Simulation summary

With PBEsol+DMFT at 600 K with J = 0.6 eV and a fixed double counting, we obtain for Fe6Si2B (P-62m) (j: 0.6, double counting: fixed, bands: pbesol, kelvin: 600) a magnetic ions' share of the states at the poorer edge of the gap by DMFT, taken as 0 if there is no gap or a wide band sets it of 0.00 %.
Calculations on LiV4O10 (Pmn21) with r²SCAN+U yield a volume of 12 Å³/atom.
Calculations on Rb2SiP2 (Ibam) with LAK yield a magnetic moment of 0.0 μB/atom.
With r²SCAN, under hydrostatic pressure, we obtain for LiBH3 (C2/m) a bulk modulus under hydrostatic pressure of 31 GPa.
Calculations on Sn3KAs3 (Pnma) with r²SCAN+rVV10 yield a calculated least direct gap of 0.89 eV.
With the RPA on a reaction (on r²SCAN's orbitals, with some energies from r²SCAN), we obtain for MgZr2Ag (P4mm) (remark: with the correction of another form of a product) an energy given off on taking up H2 by the RPA of 1.75 eV per molecule.
Calculations on PtRuV2 (Cmmm) with DFT (r2SCAN) yield a volume of 14 Å³/atom.
Calculations on (S8)3(AsI3) (R3m) with hybrid DFT (HSE06) yield a calculated band gap of 2.9 eV. In the lab, it shows a band gap of 2.31 eV.